Simulation summary

r2SCAN+rVV10 run on non-crystalline Si3N4 with 4.3 surface NH2 and 4.3 surface NH per square nanometer, reaction W(CO)6 → W(CO)5* + CO, 1.16 nm² supercell (remark: this method missed its lab check on barriers; its edge-sharing tetrahedra may be unusually reactive; one patch of a glass that a learned potential made; the slab has a lower form) finished: energy barrier with respect to the adsorbed state = 1.28 eV, transition-state level, with the zero of energy at the separated reactants = 0.70 eV
RPBE//r2SCAN+rVV10 run on Si(100)-(2×1), with one F on each dimer atom, etch step (*Si)2(*SiF)SiF + H2O(g) → (*Si)2(*SiF)Si(OH) + HF(g) (H2O replacing F), 1.18 nm² cell (remark: r2SCAN+rVV10 missed its lab check on barriers) finished: reaction barrier measured from the adsorbed initial state = 1.12 eV, transition-state energy minus the sum of the isolated reactant energies = 1.06 eV, backward barrier from the surface-bound products = 0.82 eV